Compound	System	Theory	Widest Cl–La–O angle [degrees]
gaseous LaCl3(OH2)	name: aquatrichlorolanthanum	ωB97X-D3(BJ)	112